First-principles data

DFT (r2SCAN) gives a carbon-on-sulfur substitution (CS) in 2H-tungsten(IV) sulfide (No. 194) (2H polytype, at the measured lattice, charge -2, C3v symmetry) an average C–W bond length over 3 bonds to the defect C of 2.028 Å and a net integrated spin magnetization of 0 Bohr magnetons.